Computed values

A neutral Th vacancy (VTh) in Fe<sub>2</sub>ThGe<sub>2</sub> (I4/mmm) (25-atom supercell, referenced to the pure elements) was studied in HSE06 (remark: doubtful: it includes the strain energy of another functional's geometry), where its E<sub>form</sub> equals 5.96 eV. A neutral Cu vacancy (VCu) in Cu<sub>4</sub>Sc<sub>3</sub>Si<sub>4</sub> (C2/m) (33-atom supercell, referenced to the pure elements) was studied in r2SCAN, where its E<sub>form</sub> equals 1.44 eV. Within PBEsol, the (010) surface plane of BiSO<sub>3</sub>F (P2<sub>1</sub>/m) (14.2 Å slab) is found to have an average nearest-neighbor distance ⟨d<sub>NN</sub>⟩ of 1.778 Å, a separation of the film's two opposite outermost atomic planes of 12.68 Å and a smallest interatomic separation of 1.511 Å. La2Zr3Zn2 (R3m) was studied in vdW-DF-cx, where its DOS within ~0.2 eV of E<sub>F</sub> equals 0.798 states/eV per atom. A neutral native Cd interstitial (Cd<sub>i</sub>) in Al<sub>6</sub>Cd<sub>4</sub>O<sub>12</sub>Te (I-43m) (46-atom supercell, referenced to the pure elements) was studied in r2SCAN, where its E<sub>form</sub> equals 2.29 eV. Within PBEsol+DMFT, a Li dopant on a Pd site (LiPd) in Au<sub>3</sub>Pd (P6<sub>3</sub>/mmc) (1/6 substitution) is found to have a max. long-lived d moment (PM state) of 0.012 μ_B and a maximum instantaneous local moment of a d shell of 0.622 μ_B. A neutral S vacancy in TiPtSTe3 (P3m1) (24-atom cell, from the pure elements) was studied in HSE06+D3(BJ) (remark: doubtful: it includes the strain energy of another functional's geometry), where its E<sub>form</sub> equals 2.70 eV. SnCaSe<sub>2</sub> (P4/mmm) was studied in vdW-DF3-opt2, where its mean atomic volume equals 26.4 Å³/atom.